Simulation summary

Task: estimate the RPBE//rev-vdW-DF2 result for scission of surface-bound CHCHCCO into surface-bound CHCHC and CO on Rh(100) (remark: not checked against measurements).
Answer: reaction energy E_rxn, non-interacting separate adsorbates -0.62 eV

Task: estimate the r²SCAN result for Ru diffusion along the Σ5 (310)[001] symmetric tilt grain boundary in bcc Mo (remark: this method missed its lab check).
Answer: ruthenium interstitial or interstitialcy migration barrier in the [001] direction 0.85 eV and ruthenium interstitial or interstitialcy migration barrier in the [1-30] direction 0.85 eV